Computed values

According to r2SCAN, Co2U3Ge7 [Cmmm] has a density of 10.21 g/cm³, an energy above competing phases of -22 meV/atom, a cohesive energy of 4.81 eV/atom and a states at Fermi level of 0.40 per eV per atom.
At the r2SCAN level, barium metaborate [P212121] shows a density of 3.85 g/cm³, an energy above competing phases of 22 meV/atom and a cohesive energy of 6.55 eV/atom. In experiments on BaB2O4 (β, R3c), the density is 3.85 g/cm³ (calculated from X-ray cell, X-ray diffraction).
According to PBE+U, CrBe4O5 [P42/mmc] has a density of 3.53 g/cm³.
According to PBE, TaCuSr2O6 [R-3] has a density of 6.80 g/cm³ and a cohesive energy of 5.71 eV/atom.
According to r2SCAN, B1 strontium monotelluride has a density of 4.74 g/cm³, an energy above competing phases of -338 meV/atom and a cohesive energy of 4.07 eV/atom. When it is measured, the density is 4.83 g/cm³ (rock-salt) and the cohesive energy is 165 kcal/mol.
At the r2SCAN level, vanadium(II) oxide [C2/m] shows a density of 5.63 g/cm³ and a cohesive energy of 5.96 eV/atom. In experiments on VO (Fm-3m), the density is 5.76 g/cm³ (288 to 298 K). In experiments on VO (cubic, Fm-3m), the cohesive energy is 6.1555 eV per atom (0 K).
At the r2SCAN level, LiLuCdWO6 [R3] shows a density of 7.81 g/cm³, an energy above competing phases of 58 meV/atom and a cohesive energy of 5.72 eV/atom.
According to r2SCAN, Rh3Mn7 [I41md] has a density of 8.24 g/cm³, an energy above competing phases of 50 meV/atom, a cohesive energy of 4.21 eV/atom and a states at Fermi level of 0.47 per eV per atom.
At the r2SCAN level, NdYO3 [Cmc21] shows a density of 6.30 g/cm³ and an energy above competing phases of 40 meV/atom.
At the r2SCAN+rVV10 level, Sc2CaK2S5 [R3m] shows a density of 2.66 g/cm³, an energy above competing phases of 63 meV/atom and a cohesive energy of 4.87 eV/atom.
At the r2SCAN level, Au3LiNa4O4 [Pmn21] shows a density of 6.35 g/cm³ and an energy above competing phases of 14 meV/atom.
At the r2SCAN level, WO3 [P21/c] shows a density of 7.25 g/cm³ and a cohesive energy of 6.44 eV/atom. As measured, WO3 (triclinic, P-1) has a density of 7.16 g/cm³ and a cohesive energy of 6.3084 eV per atom (0 K).
According to r2SCAN, TcLaO3 [Pnma] has a density of 7.41 g/cm³, an energy above competing phases of 98 meV/atom and a cohesive energy of 6.32 eV/atom.
At the r2SCAN level, Al3Ac2La [P63/mmc] shows a density of 6.24 g/cm³, a cohesive energy of 3.93 eV/atom and a states at Fermi level of 0.904 per eV per atom.
According to r2SCAN+rVV10, CrTeI [I41md] has a density of 5.78 g/cm³, an energy above competing phases of 1 meV/atom and a cohesive energy of 3.11 eV/atom.
At the r2SCAN level, PdSO4 [C2/c] shows a density of 3.95 g/cm³, an energy above competing phases of 9 meV/atom and a cohesive energy of 4.13 eV/atom.